DFT-HSE06 run on Hg2Cd3SeTe4(1 0 0) surface (Imm2, no. 44), 6.8 Å thick layer finished: average nearest-neighbour interatomic distance = 2.744 Å, slab thickness between the outermost nuclei = 5.028 Å, shortest interatomic distance d_min = 2.632 Å
DFT-r2SCAN run on ScHfTi2Sb2 (I4mm), (100) surface, 7.9 Å film finished: average nearest-neighbour interatomic distance = 2.837 Å, slab thickness between the outermost nuclei = 6.633 Å, shortest interatomic distance d_min = 2.738 Å
DFT-PBEsol run on AlIn4P4Sb(1 0 0) surface (I-4m2, no. 119), 6.3 Å thick layer finished: average nearest-neighbour interatomic distance = 2.517 Å, slab thickness between the outermost nuclei = 5.197 Å, shortest interatomic distance d_min = 2.358 Å
DFT-PBEsol run on NiPt4Fe5(1 1 0) surface (Pmmm, no. 47), 4.3 Å thick layer finished: average nearest-neighbour interatomic distance = 2.496 Å, slab thickness between the outermost nuclei = 2.464 Å, shortest interatomic distance d_min = 2.383 Å
DFT-HSE06 run on Ba2Se3(1 1 0) surface (I41md, no. 109), 10.7 Å thick layer finished: average nearest-neighbour interatomic distance = 2.850 Å, slab thickness between the outermost nuclei = 10.98 Å, shortest interatomic distance d_min = 2.383 Å
DFT-r2SCAN run on HfTaNb2C4 (R3m), (11-20) surface, 6.3 Å film finished: average nearest-neighbour interatomic distance = 2.113 Å, slab thickness between the outermost nuclei = 4.768 Å, shortest interatomic distance d_min = 2.056 Å
DFT-r2SCAN run on Au4Ag3Al (P4/mmm), (110) surface, 6.3 Å film finished: average nearest-neighbour interatomic distance = 2.760 Å, slab thickness between the outermost nuclei = 4.681 Å, shortest interatomic distance d_min = 2.598 Å
DFT-r2SCAN run on MoW2TaP4(11-20) surface (P-6m2, no. 187), 6.5 Å thick layer finished: average nearest-neighbour interatomic distance = 2.412 Å, slab thickness between the outermost nuclei = 5.208 Å, shortest interatomic distance d_min = 2.356 Å